Simulation summary

KAlTe2 [I4/mcm] by DFT (r2SCAN) -> G 13.9 GPa, Young's modulus 34.2 GPa
Sr2Ca2As2O [I4/mmm] by DFT (r2SCAN) -> G 43 GPa, Young's modulus 103 GPa
MgIn2GeN4 [Pc] by DFT (r2SCAN) -> G 73 GPa, Young's modulus 188 GPa
Ag2Ga2TeS3 [C2] by r2SCAN+rVV10 -> G 15 GPa, Young's modulus 42 GPa
Rb2Mg3H8 [C2/m] by DFT (r2SCAN) -> G 13 GPa, Young's modulus 33 GPa
Y2SiTe [R-3m] by DFT (r2SCAN) -> G 42 GPa, Young's modulus 103 GPa
KSi2N3 [Cmc21] by DFT (r2SCAN) -> G 134 GPa, Young's modulus 328 GPa
zinc-blende InN by r2SCAN+rVV10 -> G 54 GPa, Young's modulus 143 GPa
CdCrO(PO4) [C2/c] by r2SCAN+U -> G 62 GPa, Young's modulus 160 GPa
Li2NiO2 [P-3m1] by r2SCAN+U -> G 83.5 GPa, Young's modulus 206 GPa
CaIr3Ga2 [P6/mmm] by DFT (r2SCAN) -> G 82.2 GPa, Young's modulus 213 GPa
Sm2Fe17N3 [R-3m] by DFT (r2SCAN) -> G 86.7 GPa, Young's modulus 219 GPa